Q: What does DFT (PBEsol) give for In3GaP2Sb2 (space group R3m)?
A: The V/N is 28 Å^3/atom.

Q: What does hybrid DFT (HSE06) give for Hf₃ZrC₄ (space group Pm3̄m)?
A: The electronic DOS in a window of about ±0.2 eV centered on the Fermi energy is 0.061 states/eV per atom.

Task: estimate the WC result for Mg₃Cd₅S₅Te₃ (space group P3m1) (remark: doubtful: the gap is so narrow that the bands may be crossed or inverted).
Answer: computed E_g 0.1 eV

Task: estimate the mBEEF result for VPd (space group Pmma).
Answer: electronic DOS in a window of about ±0.2 eV centered on the Fermi energy 1.205 states/eV per atom and Fermi-surface average of v_F 2.884 10⁵ m/s